FeF2 (C2/m) / DFT (LDA) (remark: not the ground state) / net magnetization: 1.3 μB per atom [experiment: FeF2 (amorphous): saturation moment per atom 1.3 μB (film, approximate; saturated at high field, below 21 K, magnetization)]
LaVNiP2(1 0 0) surface (I-4m2), 3.8 Å film / DFT-r2SCAN / net magnetization: 0.4 μB per atom